- MgFePt2 (space group P4/mmm): r2SCAN atomic volume 14.7 Å³ per atom
- 1T-TiSe2: LDA ΔHf -1.18 eV per atom